| formula | space group | case | functional | result |
|---|---|---|---|---|
| In5GaP6 | P-4m2 | - | DFT (PBEsol) | E_f -0.23 eV atom⁻¹ |
| Al2BPAs2 | P3m1 | biaxially strained by -1% in the (0001) plane | DFT (PBEsol) | volume 18.7 Å3/atom |
| HfW2N2 | Immm | - | PET-MAD-S 1.6 (machine-learned potential) | Voigt–Reuss–Hill shear modulus 115.5 GPa; VRH-averaged elastic modulus E 306.6 GPa; Poisson's ratio (Voigt–Reuss–Hill average) 0.327; polycrystalline longitudinal sound velocity 5.321 km/s; polycrystalline shear wave velocity 2.697 km/s; Debye temperature ΘD from the average sound velocity 393.0 K |
| Zr3C2As | P6_3/mmc | fixed Ti3C2As cell | r2SCAN meta-GGA | mean nearest-neighbor separation 2.237 Å; first-shell ⟨d⟩ at the Zr site 2.197 Å |